Compound, Symmetry, Case, Theory, Remark, Result, lab value
pyrochlore Y2Hf2O7, Fd-3m, "gap: own, wavelength: 589, thickness: 500", "an independent-particle absorption spectrum (r2SCAN, shifted to PBE0's gap)", -, computed height of the onset of absorption above the band gap 0.90 eV; refractive index at 589 nm 1.96; birefringence at 589 nm 0.000, -
Al5As3Se3, Pmm2, "gap: HSE06, wavelength: 589, thickness: 500", "an independent-particle absorption spectrum (r2SCAN+rVV10, shifted to HSE06's gap)", -, computed height of the onset of absorption above the band gap 1.14 eV; refractive index at 589 nm 2.75; birefringence at 589 nm 0.023, -
β-NaFeO2-type InLiSe2, -, -, "an independent-particle absorption spectrum (r2SCAN, shifted to r2SCAN+rVV10's gap)", -, computed height of the onset of absorption above the band gap 0.05 eV, -
orthorhombic N4Zr3, -, -, "an independent-particle absorption spectrum (r2SCAN, shifted to HSE06's gap)", -, computed height of the onset of absorption above the band gap 0.19 eV; birefringence at 589 nm 0.263; refractive index at 589 nm 3.31, N4Zr3 (phase not stated): refractive index = 3.2
Ca4H14Mg3, P-62m, "gap: G0W0, wavelength: 589, thickness: 500", "an independent-particle absorption spectrum (r2SCAN, shifted to G0W0's gap)", -, computed height of the onset of absorption above the band gap 0.18 eV; refractive index at 589 nm 1.88; birefringence at 589 nm 0.050, -
rutile GeO2, P42/mnm, -, "an independent-particle absorption spectrum (r2SCAN, shifted to HSE06's gap)", -, computed height of the onset of absorption above the band gap 0.83 eV; birefringence at 589 nm 0.075; refractive index at 589 nm 1.94, "refractive index = 2.05 (tetragonal, rutile); GeO2 (hexagonal, P3121): size of the birefringence = 0.04"
BPSi2, I-42d, -, "an independent-particle absorption spectrum (r2SCAN, shifted to G0W0's gap)", -, computed height of the onset of absorption above the band gap 2.06 eV; birefringence at 589 nm 0.091; refractive index at 589 nm 3.33, -
GeO4Sr2, P21/c, -, "an independent-particle absorption spectrum (r2SCAN, shifted to HSE06's gap)", -, computed height of the onset of absorption above the band gap 0.35 eV; birefringence at 589 nm 0.025; refractive index at 589 nm 1.78, -
Hg3BeS4, I-42m, -, "an independent-particle absorption spectrum (r2SCAN, shifted to HSE06's gap)", -, computed height of the onset of absorption above the band gap 0.04 eV, -
BCu2GaS4, I-4, "gap: HSE06, wavelength: 589, thickness: 500", "an independent-particle absorption spectrum (r2SCAN, shifted to HSE06's gap)", -, computed height of the onset of absorption above the band gap 0.13 eV; refractive index at 589 nm 2.77; birefringence at 589 nm 0.010, -
double perovskite DyO6Sr2Ta, -, "gap: HSE06, wavelength: 470, thickness: 500", "an independent-particle absorption spectrum (r2SCAN, shifted to HSE06's gap)", 4f levels left out, computed height of the onset of absorption above the band gap 0.17 eV; refractive index at 470 nm 2.02; birefringence at 470 nm 0.011, -
chalcopyrite-type GeP2Zn, -, "gap: own, wavelength: 589, thickness: 500", DFT-r2SCAN, -, computed height of the onset of absorption above the band gap 0.54 eV; computed Kane energy of the transition across the least direct gap 0.00 eV; refractive index at 589 nm 3.54; birefringence at 589 nm 0.048, "refractive index = 3.1 (chalcopyrite, mid-infrared), size of the birefringence = 0.0397 (long-wavelength infrared)"
Cd2O4Si, Pnma, "gap: HSE06, wavelength: 420, thickness: 500", "an independent-particle absorption spectrum (r2SCAN, shifted to HSE06's gap)", -, computed height of the onset of absorption above the band gap 0.77 eV; refractive index at 420 nm 1.77; birefringence at 420 nm 0.037, Cd2O4Si (Fddd): size of the birefringence = 0.014 (at 589 nm)
AgInTe4Zn2, I-4, -, "an independent-particle absorption spectrum (r2SCAN, shifted to HSE06's gap)", -, computed height of the onset of absorption above the band gap 0.04 eV; birefringence at 589 nm 0.044; refractive index at 589 nm 3.21, -
ilmenite-type ZnTiO3, R-3, "gap: own, wavelength: 589, thickness: 500", DFT-r2SCAN, -, computed height of the onset of absorption above the band gap 0.12 eV; computed Kane energy of the transition across the least direct gap 0.03 eV; refractive index at 589 nm 2.30; birefringence at 589 nm 0.170, -